DFT results

We ran DFT-r2SCAN on a neutral Sr monovacancy (V_Sr) in Au1 In1 Pt1 Sr1 (R3m, #160) (32-atom supercell) and found that its D(E) averaged from about 0.4 eV below to about 0.4 eV above EF is 0.385 states/eV per atom.